Computed values

AlGaSc2N4 (space group #12), (010) slab, 7.7 Å thick layer by DFT-HSE06 -> average nearest-neighbor distance 2.014 Å, distance between the top and bottom atomic planes of the slab 6.179 Å, minimum atomic pair distance r_min 1.910 Å
ZnPt5Co4 (space group #123), (110) slab, 5.7 Å thick layer by DFT-r2SCAN -> average nearest-neighbor distance 2.619 Å, distance between the top and bottom atomic planes of the slab 4.372 Å, minimum atomic pair distance r_min 2.590 Å
InMg5 (space group #155), (10-10) slab, 7.9 Å thick layer by DFT-r2SCAN -> average nearest-neighbor distance 3.073 Å, distance between the top and bottom atomic planes of the slab 6.336 Å, minimum atomic pair distance r_min 3.015 Å
Rh3Zn2Sb (space group P-3m1), (11-20) surface, 6.5 Å film by DFT-r2SCAN -> average nearest-neighbor distance 2.569 Å, distance between the top and bottom atomic planes of the slab 4.627 Å, minimum atomic pair distance r_min 2.527 Å